First-principles data

According to vdW-DF-cx, YZrC₂ in P4/mmm has an atomic volume of 14 A^3/atom.
According to DFT (LDA), Ru₃TiAl₂ in P3̄m1 has a polycrystalline P-wave velocity of 6.777 km/s, a transverse acoustic velocity vT in polycrystalline form of 3.657 km/s and an elastic Debye temperature θD of 514.0 K.
According to HISS, Cu₂ScInS₃Te in P1 has a conduction-band effective mass of 0.37 m₀.
According to PET-MAD-S 1.6 (machine-learned potential), MgCd₂Zn₂Se₅ in R3m has an atomic volume of 26 A^3/atom.